| crystal | symmetry | method | formation energy [eV/atom] |
|---|---|---|---|
| rhombohedral CuTa2S4 | R3m, No. 160 | r2SCAN meta-GGA | -1.05 |
| LiCa2Pt | Fm-3m | r2SCAN meta-GGA | -0.54 |
| orthorhombic LaSbF8 | Cccm, No. 66 | r2SCAN meta-GGA | -3.24 |
| rhombohedral Na2GeIrO6 | R3, No. 146 | r2SCAN meta-GGA | -1.45 |
| tetragonal SrBe2P2 | I4/mcm, No. 140 | HSEsol | -0.71 |
| Cu2ZnO4 | I41/a | r2SCAN meta-GGA | -0.86 |
| tetragonal LiPt4Ga2 | P4_2/mnm, No. 136 | r2SCAN meta-GGA | -0.57 |
| rhombohedral ZnNiCo3O8 | R3m, No. 160 | r2SCAN+U | -1.10 |